First-principles data

[SCAN+rVV10] monoclinic Lu4S5O3 (Cm) (remark: doubtful: it includes the strain energy of another functional's geometry): energy of mixing from LuO2 and LuS2 in the C2/m structure = 81.45 meV/atom